1. (20$\bar{1}$)-oriented monoclinic RuSc$_{2}$Ge$_{2}$ surface [C2/m, monoclinic]: r²SCAN surface energy 1.08 J m⁻²
2. (010)-oriented monoclinic IrBaO$_{3}$ surface [C2/c, monoclinic]: r²SCAN surface energy 0.81 J m⁻²